## Mo₃WS₆Se₂ in Imm2, neutral sulfur vacancy defect (site 2 of 3), 24-atom cell, from the pure elements
LDA results
remark: doubtful: it includes the strain energy of another functional's geometry
formation energy E_f: 3.90 eV

## CdSiP₂ in I-42d, substitutional tantalum on the cadmium site, 1 in 10
TM results
M_tot per cell: 0.997 μB
highest spin magnetic moment among all atomic sites: 0.498 μB

## Al3B2N5 in R3m, neutral N vacancy (site 2 of 5), 40-atom cell
PBEsol results
calculated widest band gap in the vicinity of the Fermi level: 1.122 eV
calculated highest occupied to lowest unoccupied eigenvalue gap: 0.000 eV

## Nb₃Ta₁₀ in P-1, (010) face, 10.8 Å film
r2SCAN results
DOS within ~0.2 eV of EF: 1.208 states/eV per atom